Calculated properties

crystal & symmetry & theory & energy of formation [eV/atom] \\
\hline
BaNbRhAs2 & I-4m2 & r2SCAN & -0.94 \\